Computed values

Calculations on MgHg$_{2}$Pb$_{2}$Te$_{5}$ (space group No. 44) with PBEsol yield an E$_{form}$ of -0.24 eV atom⁻¹.
Calculations on CuCo5Ge3 (space group P63/mcm) with PBEsol yield an E$_{form}$ of -0.17 eV atom⁻¹.
With HSE06, we obtain for Ba2TiBiSe6 (space group R-3) (remark: doubtful: it includes the strain energy of another functional's geometry) an E$_{form}$ of -1.25 eV atom⁻¹.
Calculations on BaSr$_{2}$CaMg$_{4}$Co$_{4}$Sn$_{8}$ (space group No. 139) with HSE06 yield an E$_{form}$ of -0.12 eV atom⁻¹.
Calculations on AlPd$_{3}$ (space group No. 221) with r²SCAN yield an E$_{form}$ of -0.61 eV atom⁻¹.
Calculations on Pd$_{4}$AuIn (space group No. 12) with LAK (remark: doubtful: it includes the strain energy of another functional's geometry) yield an E$_{form}$ of -0.30 eV atom⁻¹.
With PBEsol, we obtain for InNbCN (space group No. 187) an E$_{form}$ of 0.07 eV atom⁻¹.
With HSE06, we obtain for InB$_{6}$Sb$_{7}$ (space group No. 146) an E$_{form}$ of 0.35 eV atom⁻¹.